DFT results

compound & symmetry & case & method & remark & lowest q = 0 optical phonon frequency ν_opt (minus sign if imaginary) [1/cm] \\
\hline
Ta2Zr2GeSi & P4mm & - & HSE & - & 29.30 \\
NbVW2 & F-43m & - & HSE & - & 181.8 \\
Fe2Co3Sn & P-3m1 & on the lattice of Fe2Co3Ge & GGA-PBEsol & - & 154.3 \\
LaCuMnGe2 & I-4m2 & - & HSE & doubtful & 81.58 \\